First-principles data

| Compound | Case | Theory | Quadrupole coupling eQVzz/h of ¹⁴N [MHz] | Net spin on the atom (in its Voronoi cell) [electrons] |
|---|---|---|---|---|
| aluminum nitride (AlN) | Ge-vacancy pair (Ge_Al–V_N), charge +1, spin 1/2, about Cs symmetry, nucleus: N with 3 Al at 1.89 to 1.91 Å and 1 Ge at 1.93 Å, 1.93 Å from the atom with the most spin | r2SCAN on HSE06 geometries | 1.66 | 0.060 |